First-principles data

## ZrIrNiAl (110) surface (space group F-43m), d_slab = 6.6 Å
DFT-PBEsol results
work function Φ: 4.12 eV

## K3ZnF6 (space group I4/m), neutral Li_{i}, supercell size: 30 atoms
DFT-HSE06 results
N(E) within ~0.4 eV of EF: 0.391 states/eV per atom